Computed values

Calculations on BiSbTeS<sub>2</sub> [No. 62] with r2SCAN+rVV10 yield a calculated band gap of 1.3 eV.
Calculations on Nb<sub>2</sub>O<sub>3</sub>BrCl<sub>3</sub> [No. 33] (non-spin-polarized) with DFT-r2SCAN yield a calculated band gap of 2.3 eV.